Computed values

According to HSE06, the (11-20) Pb₂SSe surface (R-3m) (8.6 Å film) has an ionization potential of 5.11 eV.
At the PBE level, a neutral N vacancy (V_N) (site 1 of 8) in GeN₈Si₅ (Pm) (28-atom cell) shows an average outward breathing displacement of the defect's nearest neighbours of -0.100 angstrom and a maximum atomic displacement in the host lattice of 0.446 angstrom.